{"formula": "In2AlPSb2", "sg": "Cm, #8", "xc": "DFT (PBEsol)", "calculated minimum direct band gap [eV]": 0.244}
{"formula": "Ba4MgS5 (barium magnesium sulfide)", "sg": "R-3m, #166", "xc": "DFT (PBEsol)", "volume per atom [Å³/atom]": 28.5}
{"formula": "NaCaLaBr6", "sg": "P3", "xc": "HISS", "calculated minimum direct band gap [eV]": 5.592, "VRH shear modulus G [GPa]": 14.74, "Young's modulus (Voigt–Reuss–Hill average) [GPa]": 38.75, "second-order elastic constant C11 [GPa]": 50.42, "second-order elastic constant C12 [GPa]": 22.33, "second-order elastic constant C13 [GPa]": 30.02}
{"formula": "Au5Pt3", "sg": "P4/mmm", "xc": "DFT (r2SCAN)", "electronic density of states near the Fermi level (within about 0.2 eV) [states/eV per atom]": 0.463}
{"formula": "Cs3RbCu2AsP", "sg": "Pm, #6", "xc": "PET-OMAD-S (machine-learned potential)", "volume per atom [Å³/atom]": 31.6}
{"formula": "BaLaGa2Ge2 (barium lanthanum gallium germanide)", "sg": "P-3m1, #164", "xc": "DFT (r2SCAN)", "ρ(300 K) [μΩ cm]": 94.4}
{"formula": "ordered PtI0.5Br1.5", "sg": "P1, #1", "xc": "DFT (r2SCAN)", "remark": "doubtful", "orientationally averaged effective hole mass (harmonic average) [m0]": 2.421}
{"formula": "OsOBr2", "sg": "Immm", "xc": "r²SCAN+rVV10", "calculated VBM–CBM gap [eV]": 0.00}